Calculated properties

Formula	Case	Functional	Remark	Transition level above valence band of amorphous Al2O3 (0/-1) [eV]
missing O atom with H added, near the boundary of amorphous Al2O3 on amorphous SiO2	distance from interface 1 into the amorphous SiO2: 1.7 Å	r²SCAN	one site in one model; a metastable level in HSE06; the same calculation in HSE06 missed its lab check	3.07